Calculated properties

CrB-type LaGa (Cmcm)
functional: PBEsol
formation energy: -0.59 eV per atom

PrZnSbO (P4/nmm)
functional: HSE06+SOC
theoretical band gap: 0.54 eV

D022 VAl<sub>3</sub>, Cr<sub>V</sub> defect, 11.1% Cr
functional: PBEsol
density of states within about 0.4 eV of the Fermi level: 0.316 states/eV per atom
spin polarisation near the Fermi level: 10.57 %
net spin moment of the cell: 0.536 μB
largest spin moment on one atom: 0.715 μB

Ti<sub>2</sub>Nb<sub>2</sub>CN<sub>3</sub>(010) slab (C2/m), 7.6 Å film
functional: r²SCAN
theoretical band gap: 0.00 eV

Ba<sub>3</sub>ScO (Pm-3m)
functional: MACE-MPA-0 (machine-learned potential)
volume: 35.4 Å³ per atom

Ti5Si (R32), neutral Si vacancy, 24-atom cell, Ti-rich
functional: HSE06
remark: doubtful: it includes the strain energy of another functional's geometry
formation energy: 2.66 eV

spinel Mg<sub>2</sub>VO<sub>4</sub>
functional: BEEF-vdW
density of states within about 0.4 eV of the Fermi level: 0.371 states/eV per atom
spin polarisation near the Fermi level: 99.99 %
largest spin moment on one atom: 0.972 μB

WCrB (Immm), (100) surface, 6.1 Å film
functional: PBEsol
surface energy: 4.30 J/m²

MgPtTe (F-43m), Se<sub>Te</sub> defect, 1 in 8
functional: optB88-vdW
remark: doubtful: it includes the strain energy of another functional's geometry
substitution energy: 0.13 eV

ZrMoWO<sub>8</sub> (P3m1)
functional: DD-r2SCANH
theoretical band gap: 6.01 eV

SrY<sub>2</sub>Te<sub>4</sub> (P2/m), H<sub>i</sub>[0] defect, 28-atom cell, from the pure elements
functional: MACE-MPA-0+D3(BJ) (machine-learned potential)
formation energy: 0.63 eV

BaYAu<sub>2</sub> (P4/mmm), Ag<sub>Au</sub> defect, 1 in 16
functional: optB88-vdW
density of states within about 0.4 eV of the Fermi level: 0.742 states/eV per atom

SrCa<sub>2</sub>Au<sub>3</sub>(101) slab (P4/mmm), 3.4 Å film
functional: rev-vdW-DF2
work function: 3.19 eV

MgCuP (F-43m), (110) surface, 8.2 Å film
functional: N12-SX
electron affinity: 2.58 eV

InGaSTe (R3m), freestanding sheet, 2 layers
functional: LDA
remark: doubtful
electron affinity: 5.35 eV

CeFe2Ge2 (I4/mmm)
functional: SCAN+rVV10
density of states within about 0.4 eV of the Fermi level: 1.289 states/eV per atom

CaRu<sub>2</sub>Ga<sub>3</sub>(110) slab (Cmcm), 12.1 Å film
functional: r2SCAN+SOC
remark: doubtful: it includes the strain energy of another functional's geometry
surface energy: 1.42 J/m²

ZrTi2Pt3Si3 (P3m1), (11-20) surface, 4.2 Å film
functional: TM
theoretical band gap: 0.00 eV

CsMnF<sub>4</sub> (P4/n), V<sub>F</sub>[0] defect (3-fold site), 24-atom cell
functional: r²SCAN
net spin moment of the cell: 17 μB
largest spin moment on one atom: 4.142 μB

Hf2Si (I4/mcm), Au substituting for Si, 1 in 8
functional: r2SCAN+D3(BJ)-ATM
density of states within about 0.4 eV of the Fermi level: 0.564 states/eV per atom

Ca<sub>2</sub>Mg<sub>3</sub>Ag(10-10) slab (P6<sub>3</sub>/mmc), 15.8 Å film
functional: LDA
work function: 3.24 eV

CdHg2SeTe2 (I-4m2), Al substituting for Cd, 1 in 5
functional: HSE06
remark: doubtful
substitution energy: 0.55 eV

InNiO<sub>3</sub>(001) slab (Pnma), 5.1 Å film
functional: PET-OMat-S (machine-learned potential)
surface energy: 1.10 J/m²

SnS<sub>2</sub> (Fd-3m), Fe<sub>Sn</sub> defect, 25% Fe
functional: r²SCAN
net spin moment of the cell: 2 μB
largest spin moment on one atom: 2.065 μB

AcPtI, freestanding sheet
functional: HISS
ionization energy: 5.13 eV

Y<sub>2</sub>C electride(10-11) slab (R-3m), 15.2 Å film
functional: PBEsol
surface energy: 1.27 J/m²

Y<sub>2</sub>Au<sub>3</sub>AgGa<sub>4</sub> (P-4m2)
functional: PBEsol
density of states within about 0.4 eV of the Fermi level: 0.476 states/eV per atom

Zr<sub>2</sub>MoN<sub>3</sub>(100) slab (C2/m), 17.1 Å film
functional: r²SCAN
work function: 3.65 eV

YPd<sub>2</sub>Ga, film, in (100) orientation,, about 7 Å thick, with Al for the outermost Ga
functional: LDA
work function: 4.33 eV

MgAg<sub>3</sub>Zn<sub>3</sub>, film, in (0001) orientation,, about 9 Å thick (on the ordered crystal's own axes), with Hg for the outermost Ag
functional: vdW-DF
work function: 3.21 eV

Rh<sub>3</sub>NiGa<sub>2</sub>(110) slab (P4/mmm), 8.4 Å film
functional: HSE06
magnetic moment: 0.33 μB per atom

PbBi<sub>2</sub>S<sub>4</sub> (R-3m)
functional: BEEF-vdW
hole mass (harmonic mean over directions): 0.815 m_e